DFT results

crystal & system & functional & remark & result \\
\hline
thermal ALD of NiSi2 on Si-terminated NiSi2(111) from NiCp(NO), then Si3H8 & doses: 10 Pa for 2 s then 100 Pa for 10 s, with 5 s purges & a mean-field microkinetic model on rev-vdW-DF2 (worse than guessing on published processes) & this model missed its lab check; growth from the precursor alone may be false; the model has no sink for the precursor's carbon, so any that stays limits growth; saturation is unsure, as dense layers rebuild the surface; no growth of NiSi2, with solid SiO2 favoured; that may be false, as this functional puts deposition too far uphill & net Ni growth per cycle (200 °C) 0.00 atoms/nm²; net Si growth per cycle (200 °C) 0.00 atoms/nm²; net Ni growth per cycle (300 °C) 0.00 atoms/nm²; net Si growth per cycle (300 °C) 0.00 atoms/nm²; net Ni growth per cycle (400 °C) 0.00 atoms/nm²; net Si growth per cycle (400 °C) 0.00 atoms/nm² \\
thermal ALD of NiSi on Ni/Si-terminated NiSi(111) from Ni(iPr-dad)2, then SiHCl3, then H2 & doses: 10 Pa for 2 s then 100 Pa for 10 s then 100 Pa for 10 s, with 5 s purges, iPr-dad: 1,4-diisopropyl-1,4-diazabutadiene & a mean-field microkinetic model on optB88-vdW//rev-vdW-DF2 (worse than guessing on published processes) & this model missed its lab check; growth from the precursor alone may be false; the model has no sink for the precursor's carbon, so any that stays limits growth; some by-products' volatility is assumed; no growth of NiSi, with solid C favoured; that may be false, as this functional puts deposition too far uphill & net Ni growth per cycle (200 °C) 0.00 atoms/nm²; net Si growth per cycle (200 °C) 0.00 atoms/nm² \\